Computed values

Q: What does DFT (LDA) give for CuAsSe (space group Pnma, no. 62) (compare: mixture)?
A: The theoretical band gap in LDA is 0.00 eV.

Q: What does DFT (LDA) give for Sc8CN3 (space group R-3m, no. 166) (compare: mixture)?
A: The theoretical band gap in LDA is 0.00 eV.

Task: estimate the DFT (LDA) result for Zr2Rh3Pd3 (space group Pmmm, no. 47) (compare: mixture).
Answer: theoretical band gap in LDA 0.00 eV

Task: estimate the DFT (LDA) result for Cu2HgSnSe2S2 (space group C2, no. 5) (compare: mixture).
Answer: theoretical band gap in LDA 0.00 eV

Q: What does DFT (LDA) give for Zr3N (space group R-3c, no. 167) (compare: mixture)?
A: The theoretical band gap in LDA is 0.00 eV.